Q: What does r2SCAN+rVV10 give for a bilayer of MoSSe (Se-Mo-S from the bottom) on MoSSe (S-Mo-Se from the bottom) midway between AbA BcB and AbA CaC stacking (at +4% biaxial strain, sites lettered from the bottom, anions in capitals) (remark: not checked against measurements)?
A: The energy relative to AbA BcB stacking is 16.09 meV per unit cell and the interlayer spacing between the facing atomic planes is 3.349 Å.

Task: estimate the rev-vdW-DF2 result for a bilayer of H-WSTe (Te-W-S from the bottom) on H-WSTe (S-W-Te from the bottom) midway between AbA BcB and AbA CaC stacking (stacking notation starts at the bottom, capitals mark anions) (remark: not checked against measurements; sensitive to the choice of valence shells).
Answer: energy relative to AbA BcB stacking 14.90 meV per unit cell and interlayer spacing between the facing atomic planes 3.716 Å